First-principles data

When the recoil ejection of N from the surface of pristine Mo(110) after an uptake of 3.6 N atoms nm⁻² (PKA: outermost N with 3 N–Mo bonds to the surface, direction: outward normal, cell: 0.84 nm², temperature: 0 K) is calculated with r2SCAN meta-GGA, the mean nitrogen-molybdenum bond length to the surface before the kick is 2.03 Å, the Bader charge on the kicked N atom before the kick is -1.15 e and the mean partial charge from Bader analysis on the molybdenum attached to it before momentum transfer is 0.30 e.